Calculated properties

DFT (PBE) run on C2 Ge1 Hf2 Sn1 (P3m1) finished: average volume per atom = 19 Å³/atom
DFT (PBE) run on iron monostannide (FeSn) (P6/mmm), cell parameters taken from FeGe finished: ⟨dNN⟩ = 2.479 angstrom, average nearest-neighbor distance at the 6-coordinate Sn site = 2.479 angstrom